Calculated properties

At the MACE-MPA-0 (machine-learned potential) level, the (110) gamma-TaNO surface (11.1 Å thin film) shows a surface energy of 0.8 J/m2.